Computed values

amorphous InGaZnO4 with 6.9 OH per nm², C atom (in C12H29N3Ta; bonded to 3 H and C; one of 7 alike) of the adsorbed product of the step O-H* + Ta(NtBu)(NEt2)3 → O-Ta(NtBu)(NEt2)2* + HNEt2, coverage 0.86 per nm²; r2SCAN ΔSCF on r2SCAN+rVV10 geometries (remark: its lab check passed, but had no case like this; one small patch, and a learned potential made the glass; the surface is metastable, as it has a lower form; the product may have lower forms); EB(C 1s) (adsorbate-free surface E_vac = 0, calibrated to one experimental line): 289.28 eV